| formula | symmetry | functional | calculated electronic band gap [eV] | experimental value |
|---|---|---|---|---|
| SiGe | #156 | DFT (PBEsol) | 0.49 | Si0.5Ge0.5 (alloy, amorphous): optical gap 1.45 eV (film, hydrogenated a-Si,Ge:H, about 50 at.% Ge, glow discharge, Tauc plot) |